## monoclinic Al6NbTi (space group C2/m), neutral Ti_Al defect (next to 8 Al, 3 Nb and 1 Ti), relative to the pure elements, supercell of 24 atoms
DFT (r2SCAN) results
remark: doubtful: it includes the strain energy of another functional's geometry
E_form: 0.93 eV

## zinc-blende GaN (space group F-43m)
PET-MAD-S 1.6 (machine-learned potential) results
bulk modulus B: 189 GPa
expt.: GaN (wurtzite, P63mc): bulk modulus = 195 GPa

## monoclinic Ge2SnTe3 (010) surface (space group Cm), 6.5-Å-thick slab
HSE06@PBE results
calculated minimum direct band gap: 0.974 eV

## CdS (space group P63mc), (10-10) surface, 7.3 Å film
WC results
conduction band minimum below the vacuum level: 4.53 eV
expt.: CdS (wurtzite, P63mc): electron affinity = 4.73 eV

## alpha-PbO2-type SnO2 (space group Pbcn), (010) surface, 5.8 Å film
DFT-PBE results
conduction band minimum below the vacuum level: 6.24 eV
expt.: SnO2 (P42/mnm): electron affinity = 4.8 eV

## hexagonal BrPV (space group P6_3mc), two-dimensional (2D) nanosheet, 4 ML
PBE+D3(BJ) results
mean NN distance: 2.421 Å
height difference Δz between the highest and lowest atoms: 20.78 Å
mean interlayer distance: 5.880 Å

## monoclinic MoS2Se2W (space group Pm), two-dimensional (2D) nanosheet, 2 ML
rev-vdW-DF2 results
remark: doubtful
conduction band minimum below the vacuum level: 5.16 eV

## orthorhombic N2NbTa (space group Amm2), neutral V_N defect, +3% biaxial (11-20) strain, 32-atom supercell, elemental reference states
PET-OMAD-S (machine-learned potential) results
E_form: 2.57 eV